| formula | system | theory | remark | result |
|---|---|---|---|---|
| free-standing (101) slab of polar orthorhombic (Pca21) HfO2 with 8 cation layers | polar axis c, in-plane lattice relaxed, with areas as cut, with 1 × (OH⁻ added on the positive face and H⁺ added on the negative face) per 36 Å² cell | r2SCAN+rVV10 | not checked against measurements | mean metal–ligand bond distance ⟨d⟩ in metal layer 7 numbered from the positive polar face 2.113 Å; mean metal–ligand bond distance ⟨d⟩ in metal layer 8 numbered from the positive polar face 2.062 Å |
| freestanding (100)-oriented tetragonal Hf0.5Zr0.5O2 (P42/nmc) thin film with a thickness of 12 cation layers | bare slab with cations ordered in alternating Hf and Zr planes, Miller indices for a 3.6 × 3.6 × 5.2 Å cell | r2SCAN+rVV10 | not checked against measurements; it may have no barrier to the lower form; only metastable | ⟨d_bond⟩ in cation layer 7 from the higher-E_vac face 2.149 Å; ⟨d_bond⟩ in cation layer 8 from the higher-E_vac face 2.129 Å; ⟨d_bond⟩ in cation layer 9 from the higher-E_vac face 2.142 Å; ⟨d_bond⟩ in cation layer 10 from the higher-E_vac face 2.110 Å; ⟨d_bond⟩ in cation layer 11 from the higher-E_vac face 2.138 Å; ⟨d_bond⟩ in cation layer 12 from the higher-E_vac face 2.108 Å |